Simulation summary

At the the Bethe-Salpeter equation (on r2SCAN's bands, from G0W0's gap) level, As1 O4 P1 (R3) (gap: G0W0) shows a computed optical gap (first bright exciton, based on the G₀W₀ band gap) of 6.04 eV.

According to the Bethe-Salpeter equation (on r2SCAN's bands, from G0W0's gap), Nd2ScInO6 (P31m) (gap: G0W0) (remark: 4f levels left out) has a computed optical gap (first bright exciton, based on the G₀W₀ band gap) of 4.35 eV.

According to the Bethe-Salpeter equation (on r2SCAN's bands, from G0W0's gap), Rb7GaP8O24 (P1) (gap: G0W0) has a computed optical gap (first bright exciton, based on the G₀W₀ band gap) of 6.18 eV.

According to the Bethe-Salpeter equation (on r2SCAN's bands, from G0W0's gap), (BF3)(SeOF2)(CF4)2 (P1) (gap: G0W0) has a computed optical gap (first bright exciton, based on the G₀W₀ band gap) of 7.23 eV.

According to the Bethe-Salpeter equation (on r2SCAN's bands, from G0W0's gap), O4 Se1 Si1 (C2/m) has a computed optical gap (first bright exciton, based on the G₀W₀ band gap) of 5.20 eV.

At the the Bethe-Salpeter equation (on r2SCAN's bands, from G0W0's gap) level, Mg1 Na2 Nb4 O8 (P2/m) shows a computed optical gap (first bright exciton, based on the G₀W₀ band gap) of 2.24 eV.

At the the Bethe-Salpeter equation (on r2SCAN's bands, from G0W0's gap) level, Al1 Nb1 O8 Sr4 (P2_1/c) shows a computed optical gap (first bright exciton, based on the G₀W₀ band gap) of 4.93 eV.

According to the Bethe-Salpeter equation (on r2SCAN's bands, from G0W0's gap), B1 C2 F15 Se1 (P1) (gap: G0W0) has a computed optical gap (first bright exciton, based on the G₀W₀ band gap) of 5.87 eV.

At the the Bethe-Salpeter equation (on r2SCAN's bands, from G0W0's gap) level, Br1 F25 Ge1 In4 P4 (P1) (gap: G0W0) shows a computed optical gap (first bright exciton, based on the G₀W₀ band gap) of 5.98 eV.

At the the Bethe-Salpeter equation (on r2SCAN's bands, from G0W0's gap) level, Ba1 Mg2 N4 W1 (I-42m) shows a computed optical gap (first bright exciton, based on the G₀W₀ band gap) of 3.54 eV.

At the the Bethe-Salpeter equation (on r2SCAN's bands, from G0W0's gap) level, Ba4 Bi2 Nb1 O12 Y1 (P2/m) (gap: G0W0) shows a computed optical gap (first bright exciton, based on the G₀W₀ band gap) of 2.47 eV.

At the the Bethe-Salpeter equation (on r2SCAN's bands, from G0W0's gap) level, Er1 F7 Rb1 Sb1 (Cmcm) (gap: G0W0) (remark: 4f levels left out) shows a computed optical gap (first bright exciton, based on the G₀W₀ band gap) of 6.22 eV.

According to the Bethe-Salpeter equation (on r2SCAN's bands, from G0W0's gap), Ba1 F6 Ti1 (R-3m) (gap: G0W0) has a computed optical gap (first bright exciton, based on the G₀W₀ band gap) of 6.35 eV.

At the the Bethe-Salpeter equation (on r2SCAN's bands, from G0W0's gap) level, Ba8 O24 Sb5 Sc3 (Pm-3m) (gap: G0W0) shows a computed optical gap (first bright exciton, based on the G₀W₀ band gap) of 3.19 eV.

At the the Bethe-Salpeter equation (on r2SCAN's bands, from G0W0's gap) level, Er1 F3 O3 Rb2 Se1 (R3m) (gap: G0W0) (remark: 4f levels left out) shows a computed optical gap (first bright exciton, based on the G₀W₀ band gap) of 6.35 eV.

According to the Bethe-Salpeter equation (on r2SCAN's bands, from G0W0's gap), SrTe3O8 (P42/m) (gap: G0W0) has a computed optical gap (first bright exciton, based on the G₀W₀ band gap) of 4.16 eV.

At the the Bethe-Salpeter equation (on r2SCAN's bands, from G0W0's gap) level, O8 Sb3 Ta1 (P-1) (gap: G0W0) shows a computed optical gap (first bright exciton, based on the G₀W₀ band gap) of 4.21 eV.

At the the Bethe-Salpeter equation (on r2SCAN's bands, from G0W0's gap) level, Ba1 O3 Sb1 (Fm-3m) (gap: G0W0) shows a computed optical gap (first bright exciton, based on the G₀W₀ band gap) of 2.81 eV.

According to the Bethe-Salpeter equation (on r2SCAN's bands, from G0W0's gap), SrO2 (Pa-3) (gap: G0W0) has a computed optical gap (first bright exciton, based on the G₀W₀ band gap) of 4.12 eV.

At the the Bethe-Salpeter equation (on r2SCAN's bands, from G0W0's gap) level, SnTa2O6 (C2/c) (gap: G0W0) shows a computed optical gap (first bright exciton, based on the G₀W₀ band gap) of 3.58 eV.

According to the Bethe-Salpeter equation (on r2SCAN's bands, from G0W0's gap), Al1 Br1 Cl5 Ga1 H4 S2 (P1) (gap: G0W0) has a computed optical gap (first bright exciton, based on the G₀W₀ band gap) of 5.98 eV.

According to the Bethe-Salpeter equation (on r2SCAN's bands, from G0W0's gap), O4 S1 Si1 (P2_1/c) (gap: G0W0) has a computed optical gap (first bright exciton, based on the G₀W₀ band gap) of 5.96 eV.